Calculated properties

Within rVV10, Hf6Ga2N (P-3m1, no. 164) is found to have an enthalpy of formation of -0.52 eV per atom.
Within PET-OMAD-S (machine-learned potential), Ti2TaMo3 (P4mm) is found to have an enthalpy of formation of -0.12 eV per atom.
LaMo2Si2C (P4/mmm, no. 123) was studied in r2SCAN, where its enthalpy of formation equals -0.53 eV per atom.
InGa3V4O16 (C2, no. 5) was studied in HSE06, where its enthalpy of formation equals -2.12 eV per atom.